F6 Hg1 In1 Mo1 (space group P312) was studied in r2SCAN meta-GGA, where its directional harmonic mean hole mass ⟨1/m_h*⟩⁻¹ equals 2.030 m_0.